Calculated properties

DFT (PBEsol) gives P substituting for S (next to 3 Re) in Re3SnS4Te4 (R3m) (1 in 16) a substitution energy E<sub>sub</sub> of 0.77 eV.
DFT (r2SCAN) gives the (010) surface plane of AcCN<sub>2</sub>F (P2<sub>1</sub>/m) (8.2 Å thick layer) an ionisation energy of 4.85 eV.
WC predicts that the (11-20) surface plane of Mn<sub>2</sub>AuC (R-3m) (5.8 Å thick layer) (remark: doubtful: it includes the strain energy of another functional's geometry) has a surface energy σ of 2.36 J/m2.
r²SCAN+rVV10 gives the Tl<sub>Si</sub><sup>×</sup> defect in Tl<sub>2</sub>MnSiSe<sub>4</sub> (I-42m) (32-site supercell) (remark: not the ground state) a net μ<sub>spin</sub> per cell of 19 μB and a largest atomic spin magnetic moment of 4.373 μB.
r²SCAN+SOC predicts that the (001) surface plane of Nb<sub>2</sub>Sn (I4/mmm) (9.1 Å thick layer) has a N(E) within ~0.2 eV of E<sub>F</sub> of 0.881 states/eV per atom.
DFT (r2SCAN) gives the Ge<sub>As</sub> defect in ordered In<sub>0.75</sub>Ga<sub>0.25</sub>P<sub>0.5</sub>As<sub>0.5</sub> (Fmm2) (substituted fraction x = 1/8) an a-axis lattice constant of 8.295 Å, a lattice parameter b of 8.342 Å, a unit cell dimension c of 11.84 Å, an average distance from the impurity site to the 4 nearest atoms of 2.558 Å and a ΔV/V (per-atom volumes) of 0.134 %.
hybrid DFT (HSE06) predicts that the (11-20) surface plane of hexagonal cesium trichlorovanadate(II) (P6<sub>3</sub>/mmc) (7.2 Å thick layer) (remark: not the ground state) has a largest atomic spin magnetic moment of 2.618 μB.
DFT-LDA gives I substituting for S in TiS (P-6m2) (1 in 27) a N(E) within ~0.4 eV of E<sub>F</sub> of 0.388 states/eV per atom.
DFT (r2SCAN) gives the (010) surface of Ti5C4O (Immm) (8.5 Å film) a WF of 3.49 eV.
DFT (r2SCAN) gives dipalladium silicide (P-62m) a bulk modulus B of 193 GPa.
DFT (r2SCAN) predicts that a neutral Ge-on-Mg antisite (14-fold site) in Mg2Rh4SnGe (P4/mmm) (32-atom cell) has an average outward breathing displacement of the defect's nearest neighbours of -0.035 Å and a displacement d<sub>max</sub> of the most displaced host atom of 0.131 Å.
DFT-LDA gives the (101) surface plane of Hf<sub>4</sub>NiAl (P4/mcc) (4.1 Å thick layer) a N(E) within ~0.2 eV of E<sub>F</sub> of 1.102 states/eV per atom.